Crystal & Case & Theory & Remark & Result \\
\hline
aqueous cleavage of the Si-Si bond of SiH3-SiH3 (a cluster model of silicon) by F⁻ with NH4⁺ & 3 further explicit waters, etchant at 1 mol/L, its parts already together, associative path & r2SCAN-D4/SMD//B3LYP-D4 & this method missed its lab check & Gibbs energy of the reactant complex relative to the separated reactants (25 °C) 29.9 kJ/mol; Gibbs energy of the first transition state relative to the separated reactants (Si-F forms, 25 °C) 66.5 kJ/mol; Gibbs energy of the first intermediate relative to the separated reactants (adduct, 25 °C) 59.7 kJ/mol; Gibbs energy of the second intermediate relative to the separated reactants (with the bond broken and a new group on the center, 25 °C) 94.7 kJ/mol; Gibbs energy of the third intermediate relative to the separated reactants (with the bond broken and a new group on the center, 25 °C) 95.7 kJ/mol; Gibbs energy of the fourth transition state relative to the separated reactants (H transfer, 25 °C) 88.4 kJ/mol \\
breaking of the Sc-O bond in a cluster model of Sc₂O₃, Sc(OH)₂(H₂O)-OSc(OH)₂(H₂O), by HF with H₃O⁺ participation in the aqueous phase & 3 further explicit waters, etchant at 1 mol/L, its parts already together, a path on which the metal first binds the new group & ωB97M-V/C-PCM//B3LYP-D4 & this method missed its lab check; includes the metal's uptake of water; the metal may hold too few waters; forms with a further bridge, which can be much lower, were left out & Gibbs energy of the reactant complex relative to the separated reactants (25 °C) -172.0 kJ/mol; Gibbs energy of the first transition state relative to the separated reactants (Sc-F forms, 25 °C) -126.5 kJ/mol; Gibbs energy of the intermediate relative to the separated reactants (with the bond whole and a new group other than water on the metal, 25 °C) -216.0 kJ/mol; Gibbs energy of the second transition state relative to the separated reactants (Sc-O breaks, 25 °C) -144.9 kJ/mol; Gibbs energy of the product complex relative to the separated reactants (25 °C) -159.2 kJ/mol \\
the aqueous cleavage of the Si-N bond of SiH(OH)2-NHSiH3 (a cluster model of silicon nitride) by water & 3 further explicit waters, in pure water, direct path with no adduct & ωB97M-V/SMD//B3LYP-D4 & this method missed its lab check & Gibbs energy of the reactant complex relative to the separated reactants (25 °C) 14.0 kJ/mol; Gibbs energy of the transition state relative to the separated reactants (Si-O forms, Si-N breaks and 3 H transfers, 25 °C) 82.6 kJ/mol; Gibbs energy of the product complex relative to the separated reactants (25 °C) -16.6 kJ/mol \\
the aqueous cleavage of the Ga-O bond of [Ga(H2O)5-OH2]³⁺ by water & 3 further explicit waters, in pure water, water exchange & r2SCAN-D4/SMD//B3LYP-D4 & this method missed its lab check; continuum solvation is poor at so high a charge & Gibbs energy of the reactant complex relative to the separated reactants (25 °C) -51.0 kJ/mol; Gibbs energy of the transition state relative to the separated reactants (Ga-O breaks, 25 °C) -1.2 kJ/mol; Gibbs energy of the product complex relative to the separated reactants (25 °C) -46.7 kJ/mol \\
Si–H oxidation reaction between SiHF₂-H and H₂O₂ in water & 3 further explicit waters, etchant at 1 mol/L, multistep oxidation & r2SCAN-D4/SMD//B3LYP-D4 & this method missed its lab check & Gibbs energy of the reactant complex relative to the separated reactants (25 °C) 20.7 kJ/mol; Gibbs energy of the first transition state relative to the separated reactants (Si-O forms and H transfer, 25 °C) 23.5 kJ/mol; Gibbs energy of the intermediate relative to the separated reactants (adduct, 25 °C) 18.7 kJ/mol; Gibbs energy of the second transition state relative to the separated reactants (Si-O forms, H-O forms, Si-H breaks, O-O breaks and H transfer, 25 °C) 35.6 kJ/mol; Gibbs energy of the product complex relative to the separated reactants (25 °C) -442.5 kJ/mol \\
aqueous cleavage of the Si-O bond of Si(OH)3-OSO2OH (a cluster model of SiO2 in sulfuric acid) by OH⁻ & 3 further explicit waters, etchant at 1 mol/L, associative path & ωB97M-V/C-PCM//B3LYP-D4 & this method missed its lab check & Gibbs energy of the reactant complex relative to the separated reactants (25 °C) -142.6 kJ/mol; Gibbs energy of the first transition state relative to the separated reactants (Si-O forms, 25 °C) -104.2 kJ/mol; Gibbs energy of the intermediate relative to the separated reactants (adduct, 25 °C) -110.8 kJ/mol; Gibbs energy of the second transition state relative to the separated reactants (Si-O breaks and 2 H transfers, 25 °C) -93.4 kJ/mol; Gibbs energy of the product complex relative to the separated reactants (25 °C) -148.8 kJ/mol \\
aqueous cleavage of the Si-Si bond of Si(SiH3)(CH3)(OH)-SiH3 (a cluster model of silicon with carbon) by F⁻ & 3 further explicit waters, etchant at 1 mol/L, associative path & DLPNO-CCSD(T)/CBS//B3LYP-D4 plus ωB97M-V/SMD solvation & this method missed its lab check & Gibbs energy of the reactant complex relative to the separated reactants (25 °C) 23.8 kJ/mol; Gibbs energy of the first transition state relative to the separated reactants (Si-F forms, 25 °C) 61.9 kJ/mol; Gibbs energy of the first intermediate relative to the separated reactants (adduct, 25 °C) 56.5 kJ/mol; Gibbs energy of the second transition state relative to the separated reactants (Si-Si breaks, 25 °C) 65.6 kJ/mol; Gibbs energy of the second intermediate relative to the separated reactants (with the bond broken and a new group on the center, 25 °C) 45.7 kJ/mol; Gibbs energy of the third transition state relative to the separated reactants (H transfer, 25 °C) 49.1 kJ/mol \\
aqueous cleavage of the Si-Si bond of Si(OSiH3)(SiH3)2-SiH3 (a cluster model of silicon under its native oxide) by water & 3 further explicit waters, in pure water, associative path & ωB97M-V/SMD//B3LYP-D4 & this method missed its lab check & Gibbs energy of the reactant complex relative to the separated reactants (25 °C) 25.3 kJ/mol; Gibbs energy of the first transition state relative to the separated reactants (Si-O forms and 2 H transfers, 25 °C) 98.1 kJ/mol; Gibbs energy of the first intermediate relative to the separated reactants (adduct, 25 °C) 97.9 kJ/mol; Gibbs energy of the second transition state relative to the separated reactants (Si-Si breaks, 25 °C) 107.3 kJ/mol; Gibbs energy of the second intermediate relative to the separated reactants (with the bond broken and a new group on the center, 25 °C) 103.3 kJ/mol; Gibbs energy of the product complex relative to the separated reactants (25 °C) -70.9 kJ/mol \\
aqueous cleavage of the Si-Si bond of SiH2(OH)-SiH2BH3⁻ (a cluster model of boron-doped silicon) by F⁻ & 3 further explicit waters, etchant at 1 mol/L, associative path & PBE0-D3(BJ)/SMD//B3LYP-D4 & this method missed its lab check; continuum solvation is poor at so high a charge & Gibbs energy of the reactant complex relative to the separated reactants (25 °C) 26.5 kJ/mol; Gibbs energy of the first transition state relative to the separated reactants (Si-F forms, 25 °C) 74.9 kJ/mol; Gibbs energy of the intermediate relative to the separated reactants (adduct, 25 °C) 57.4 kJ/mol; Gibbs energy of the second transition state relative to the separated reactants (Si-Si breaks and 2 H transfers, 25 °C) 127.7 kJ/mol; Gibbs energy of the product complex relative to the separated reactants (25 °C) -48.0 kJ/mol \\
Si-C cleavage by OH⁻(aq) in Si(OH)₃-CH₂CH₂SiH₃ (cluster model for SiC or SiCO) & 3 further explicit waters, etchant at 1 mol/L, associative path & r2SCAN-D4/SMD//B3LYP-D4 & this method missed its lab check & Gibbs energy of the reactant complex relative to the separated reactants (25 °C) -17.7 kJ/mol; Gibbs energy of the first transition state relative to the separated reactants (Si-O forms, 25 °C) 50.7 kJ/mol; Gibbs energy of the intermediate relative to the separated reactants (adduct, 25 °C) 31.6 kJ/mol; Gibbs energy of the second transition state relative to the separated reactants (Si-C breaks and H transfer, 25 °C) 124.7 kJ/mol; Gibbs energy of the product complex relative to the separated reactants (25 °C) -109.7 kJ/mol \\
reaction of HF with B(OH)₂–NHSiH₃ (model compound for SiBN) that cleaves the B–N linkage in aqueous solution & 3 further explicit waters, etchant at 1 mol/L, associative path & PBE0-D3(BJ)/SMD//B3LYP-D4 & this method missed its lab check & Gibbs energy of the reactant complex relative to the separated reactants (25 °C) 17.3 kJ/mol; Gibbs energy of the first transition state relative to the separated reactants (B-F forms and H transfer, 25 °C) 73.7 kJ/mol; Gibbs energy of the first intermediate relative to the separated reactants (adduct, 25 °C) 48.9 kJ/mol; Gibbs energy of the second transition state relative to the separated reactants (2 H transfers, 25 °C) 48.8 kJ/mol; Gibbs energy of the second intermediate relative to the separated reactants (adduct, 25 °C) -0.7 kJ/mol; Gibbs energy of the third transition state relative to the separated reactants (B-N breaks, 25 °C) 16.8 kJ/mol \\
aqueous oxidation of the Si-Si bond of Si(SiH3)(SnH3)(OH)-SiH3 (a cluster model of SiGeSn) by peracetic acid & 3 further explicit waters, etchant at 1 mol/L, multistep oxidation & ωB97M-V/SMD//B3LYP-D4 & this method missed its lab check & Gibbs energy of the reactant complex relative to the separated reactants (25 °C) 19.4 kJ/mol; Gibbs energy of the first transition state relative to the separated reactants (Si-O forms and 2 H transfers, 25 °C) 71.5 kJ/mol; Gibbs energy of the intermediate relative to the separated reactants (adduct, 25 °C) 64.2 kJ/mol; Gibbs energy of the second transition state relative to the separated reactants (Si-O forms, Si-Si breaks, O-O breaks and 2 H transfers, 25 °C) 84.7 kJ/mol; Gibbs energy of the product complex relative to the separated reactants (25 °C) -505.9 kJ/mol \\